Simulation summary

Compound & Symmetry & Case & Method & Result \\
\hline
monoclinic Al1 In3 N1 P3 & Cm & - & PBEsol & lowest optical phonon at the zone centre (negative if imaginary) 53.30 cm⁻¹ \\
ClBr & P21/c & - & r2SCAN+D3(BJ) & lowest optical phonon at the zone centre (negative if imaginary) 27.68 cm⁻¹ \\
hexagonal Br1 H1 I1 Y1 & P63mc & -1% uniaxial strain along [0001] & PET-OMAD-S+D3(BJ) (machine-learned potential) & lowest optical phonon at the zone centre (negative if imaginary) 19.76 cm⁻¹ \\
rhombohedral Al4 Cu1 In1 O8 & R3m & - & PBEsol & lowest optical phonon at the zone centre (negative if imaginary) 78.84 cm⁻¹ \\
rhombohedral Bi1 Ga1 Mg2 O6 & R3 & -4.5% biaxial strain in the (10-10) plane, other dimensions held & r2SCAN & lowest optical phonon at the zone centre (negative if imaginary) 194.1 cm⁻¹; mean electronic relative permittivity 4.320; long-wavelength refractive index (mean over directions) 2.078 \\
rhombohedral Br1 I1 Pb1 & R-3m & at 2 GPa & rVV10 & lowest optical phonon at the zone centre (negative if imaginary) 26.52 cm⁻¹ \\
trigonal Pd2 Tl3 & P-3m1 & -2.4% biaxial strain in the (10-10) plane, other dimensions held & PBEsol & lowest optical phonon at the zone centre (negative if imaginary) 65.49 cm⁻¹ \\
L12 Mn3Ge & Pm-3m & +2.4% uniaxial strain along [001] & r2SCAN & lowest optical phonon at the zone centre (negative if imaginary) 173.1 cm⁻¹ \\
tetragonal YNbO4 & - & +0.75% uniaxial strain along [001] & PBEsol & lowest optical phonon at the zone centre (negative if imaginary) 99.61 cm⁻¹; mean electronic relative permittivity 4.843; long-wavelength refractive index (mean over directions) 2.201; birefringence (extraordinary less ordinary index) -0.063 \\
Rb2LiYI6 & Fm-3m & on the lattice of Cs2LiYI6 & WC & lowest optical phonon at the zone centre (negative if imaginary) -25.60 cm⁻¹ \\
tetragonal Ge1 N2 Na2 & I4/mmm & - & r2SCAN & lowest optical phonon at the zone centre (negative if imaginary) 103.5 cm⁻¹ \\
orthorhombic Ag1 H1 Se1 & Aem2 & +3% biaxial strain in the (100) plane, other dimensions held & rVV10 & lowest optical phonon at the zone centre (negative if imaginary) 49.77 cm⁻¹ \\